formula  space group  system  functional  remark  result
SV  Pnma  -  GGA-PBEsol  doubtful: two programs disagree under PBEsol  extinction coefficient at 589 nm 3.285
MoSiZr  Pnma  (100) surface, film thickness 6.9 Å  HISS  -  density of electronic states g(E) within roughly 0.2 eV on either side of the Fermi level 0.455 states/eV per atom
BRbS3  P21/c  (001) surface, film thickness 8.4 Å  HISS  -  calculated Eg (direct) 4.008 eV
Sr2CaCu2  P4/mbm  La substituting for Ca, 1 in 6  r²SCAN  -  substitutional energy 0.23 eV
AlGe2Sb  I-42d  -  PET-OMat-S (machine-learned potential)  -  elastic Debye temperature θD 291.4 K
CHfN3Ti3  Amm2  Zr_{Ti} (next to 1 C and 5 N), with 8.33% zirconium  r²SCAN  -  lattice parameter a 3.093 angstrom; b-axis length 8.723 angstrom; unit-cell edge length c 6.180 angstrom; average distance from the dopant site to its 6 nearest neighbors 2.239 angstrom; relative variation of the volume per atom 1.667 %
Bi4GeSTe6  P-3m1  -  HSE  -  calculated largest spacing between adjacent energy levels near the Fermi level 0.779 eV; calculated energy separation between the highest filled and lowest empty states 0.779 eV
CaMgHg2Zn3S7  Cm  -  r²SCAN  -  hole effective mass (harmonic mean over directions) 0.584 m_0; alloy formation enthalpy from the Cm parent compounds Mg2Hg2Zn3S7 and Ca2Hg2Zn3S7 5.113 meV/atom
Si2TiV2W  Pm  -  HSE  -  cell volume per atom 13.8 Å3/atom
Cd2HgO3  R-3m  -  MACE-MPA-0 (machine-learned potential)  -  lowest zone-center optical phonon frequency (negative if imaginary) 59.83 cm⁻¹
Ge6Ir4Y  I-42m  -  GGA-PBEsol  -  cell volume per atom 17.6 Å3/atom
Co3Si4Zr2  Cmce  (110) surface, film thickness 9.6 Å  r²SCAN  -  ⟨dNN⟩ 2.363 angstrom; vertical distance between the film's topmost and bottommost nuclei 8.894 angstrom; minimum distance between any two atoms 2.232 angstrom
Pd5Zn6  C2/m  (110) surface, film thickness 10.5 Å  GGA-PBEsol  -  calculated energy band gap 0.00 eV
Mg5S4Se  I4/mmm  (100) surface, 3.7 Å film  r²SCAN  -  VBM depth below vacuum 5.32 eV
Al2RuTi  F-43m  neutral V_{Al} (next to 4 Al and 4 Ti), 32-atom supercell  r²SCAN  -  calculated largest spacing between adjacent energy levels near the Fermi level 0.651 eV; calculated energy separation between the highest filled and lowest empty states 0.000 eV
Ga2GeSr2  C2/m  (001) surface, film thickness 10.5 Å  GGA-PBEsol  -  calculated energy band gap 0.00 eV